Lu4CS3 (space group I4/mmm, tetragonal) | PET-OMAD-S (machine-learned potential) | formation energy -1.5 eV per atom
ZrCu3S4 (space group P-43m, cubic) | GGA-PBEsol | formation energy -0.6 eV per atom
LuAlO3 (space group R32) | optB88-vdW (remark: doubtful: it includes the strain energy of another functional's geometry) | formation energy -3.5 eV per atom
Cs2CaTe2 (space group Ibam) | DFT-LDA | formation energy -1.3 eV per atom
AlRhF6 (space group R-3, rhombohedral) | RPA@r²SCAN | formation energy -2.7 eV per atom
ordered AlP0.4As0.6 (space group C2, monoclinic) | GGA-PBEsol | formation energy -0.5 eV per atom
MgPbTi2O6 (space group Pmm2, orthorhombic) | MACE-MPA-0 (machine-learned potential) | formation energy -2.7 eV per atom
Y2Ir3Zn (space group R-3m, rhombohedral) | r²SCAN | formation energy -0.8 eV per atom
In3B2P4Sb (space group R3m) | PET-OMat-S (machine-learned potential) | formation energy 0.1 eV per atom
LiSrP (space group P4/nmm, tetragonal) | SCAN (remark: doubtful: it includes the strain energy of another functional's geometry) | formation energy -1.1 eV per atom
Lu2S2Te (space group Immm, orthorhombic) | optB88-vdW (remark: doubtful: it includes the strain energy of another functional's geometry) | formation energy -1.9 eV per atom
CaPd2Al (space group Pmmn, orthorhombic) | HSE (remark: doubtful: it includes the strain energy of another functional's geometry) | formation energy -0.9 eV per atom
YCoP2 (space group I-4m2, tetragonal) | TM | formation energy -1.0 eV per atom
Ba2SrSeO6 (space group Fm-3m, cubic) | HSE | formation energy -2.1 eV per atom
ScNi2P2 (space group P-3m1, trigonal) | RPA@r²SCAN | formation energy -0.9 eV per atom
Zn2Sb2O7 (space group C2/m, monoclinic) | GGA-PBEsol | formation energy -1.3 eV per atom
LaPdCuGa (space group R3m) | GGA-PBEsol | formation energy -0.6 eV per atom
Hf3SiC (space group Cmcm) | SCAN+rVV10 (remark: doubtful: it includes the strain energy of another functional's geometry) | formation energy -0.9 eV per atom
Sr2FeO3 (space group Immm) | HSE (remark: doubtful) | formation energy -2.4 eV per atom
NaAlSe2 (space group I4/mcm, tetragonal) | r²SCAN | formation energy -1.2 eV per atom
Ga2BiSbO8 (space group Immm, orthorhombic) | DFT-LDA | formation energy -1.8 eV per atom
Rb2NaInCl4 (space group P2/m) | PET-MAD-S 1.6 (machine-learned potential) | formation energy -1.8 eV per atom
Sc4PdAg (space group Cmmm, orthorhombic) | HSE | formation energy -0.4 eV per atom
calcium gallate (space group Fd-3m, cubic) | r²SCAN | formation energy -2.4 eV per atom
La4Pd2Zn2BC (space group I4/mmm, tetragonal) | r²SCAN | formation energy -0.3 eV per atom
TaPd5 (space group Cmmm, orthorhombic) | WC | formation energy -0.4 eV per atom
RbLaO2 (space group P63/mmc, hexagonal) | r²SCAN | formation energy -2.8 eV per atom
GaAl2Sb3 (space group P31m, trigonal) | GGA-PBEsol | formation energy -0.1 eV per atom
ScLa2Y (space group I-4m2) | r²SCAN+SOC | formation energy 0.1 eV per atom
RuPtGa2 (space group P4/mmm, tetragonal) | r²SCAN | formation energy -0.5 eV per atom
SrCuCl4 (space group I4/mcm, tetragonal) | TM (remark: not the ground state) | formation energy -1.6 eV per atom
Hf3Zr3AuSn (space group R3) | DFT-LDA (remark: doubtful: it includes the strain energy of another functional's geometry) | formation energy -0.4 eV per atom